We ran HSE06+D3 on At1 I3 Si1 in Pmn21 (at 4 GPa) and found that its mean electron effective mass is 0.49 m_e. We ran Tersoff (force field) on 6H-SiC (sheared by +0.75% between the [1-100] and [11-20] axes) and found that its energy relative to the unstrained cell is 0.329 meV/atom and its shear stress is 1.357 GPa.